Calculated properties

* AlGa3PN3 (Pm, no. 6): DFT (r2SCAN) mixing enthalpy with respect to Pmm2 Ga3AlN4 and Pmm2 Ga3AlP4 179.1 meV atom⁻¹